We ran optB88-vdW//rev-vdW-DF2 on CH3CH2I* dissociation to CH2CH2I* + H* on O/Mo(110) with 10.7 O atoms/nm² (periodic surface cell of 1.12 square nanometres) (remark: the same calculation in rev-vdW-DF2 missed its lab check on clean surfaces' barriers; the layer rearranges into a higher form than its reference, and a lower one may exist; the layer rearranges into a lower form than its reference; the layer has a lower arrangement that the search missed; the barrier may be too high, as the path starts above the reactants' lowest state; further bonds break past the saddle) and found that its reverse reaction barrier with respect to separately adsorbed products is 0.82 eV.
When the elementary step SiHCl3* → SiHCl2* + Cl* on the Cl-precovered (8.7 per nm²) Si-terminated NiSi2(111) surface (periodic surface cell of 1.15 square nanometres) is calculated with r²SCAN+rVV10//rev-vdW-DF2 (remark: the same calculation in rev-vdW-DF2 missed its lab check on clean surfaces' barriers; the surface itself rearranges; the layer rearranges into a higher form than its reference, and a lower one may exist; an adsorbed state may be short-lived; the barrier may be too high, as the path starts above the reactants' lowest state), the reverse reaction barrier with respect to separately adsorbed products is 1.10 eV.